crystal, space group, system, functional, remark, result
CoMn2Zn, P4mm, pressure: 2.5 GPa, r2SCAN, -, atomic volume 13 Å^3/atom
AuS2Sc, P3m1, -, optB88-vdW, -, atomic volume 21 Å^3/atom
HfI6Li2, R-3, -, vdW-DF, -, enthalpy of formation -1.4 eV/atom
Au2LaRh, I4/mmm, -, LDA, -, atomic volume 19 Å^3/atom
AgBr3Sn, P1, -, PBEsol, without LO-TO splitting, highest phonon wavenumber at q = 0 (without LO–TO splitting) 159 1/cm
Ba2GeMn4Pb3, Amm2, -, PBEsol, not the ground state, "near-Fermi-level density of states (DOS, window half-width ≈ 0.4 eV) 0.775 states/eV per atom; electron spin polarization in an energy window around E_F -20.92 %; G_Hill 23.89 GPa; Hill-averaged Young's modulus 60.99 GPa; largest normal-mode wavenumber at the simulation cell's Brillouin-zone center 230.4 1/cm; highest spin moment of any atom 3.539 μ_B"
AuPdSn, F-43m, -, HSE06, -, atomic volume 21 Å^3/atom
RbLiHgF6, P312, -, LDA, -, lowest zone-center optical phonon frequency (negative if imaginary) 61.36 1/cm
Zn2TiGeO6, R3, -, SevenNet-l3i5+D3(BJ) (machine-learned potential), -, atomic volume 10 Å^3/atom
In4Al2P3As3, P3m1, at 4 GPa, r2SCAN, -, lowest zone-center optical phonon frequency (negative if imaginary) 30.98 1/cm
AsCoO4, C2/m, -, vdW-DF3-opt1, -, atomic volume 10 Å^3/atom
HfTi2S6, P-31m, -1.5% biaxial strain in the (0001) plane, r²SCAN+D3(BJ), -, lowest zone-center optical phonon frequency (negative if imaginary) 74.20 1/cm